First-principles data

one F adatom on the Se-terminated face of free-standing Janus WSSe monolayer (2H phase) by rev-vdW-DF2 (remark: a carrier spreads over the cell; its spin or shape changed in this method; not checked against measurements) → binding energy of the free neutral atom to the sheet (positive if bound) 1.94 eV
In adatom on freestanding monolayer 1T-PtS2 by rev-vdW-DF2 (remark: not checked against measurements) → binding energy of the free neutral atom to the sheet (positive if bound) 1.86 eV
an adatom of Cs on free-standing monolayer 2H-MoS2 by r2SCAN+rVV10 (remark: depends on the cell's size; not checked against measurements) → binding energy of the free neutral atom to the sheet (positive if bound) 2.30 eV
an adatom of Ge on free-standing monolayer 2H-MoSe2 by rev-vdW-DF2 (remark: not checked against measurements) → binding energy of the free neutral atom to the sheet (positive if bound) 1.23 eV
Ge_ad on free-standing ML h-BN by r2SCAN+rVV10 (remark: not checked against measurements) → binding energy of the free neutral atom to the sheet (positive if bound) 0.67 eV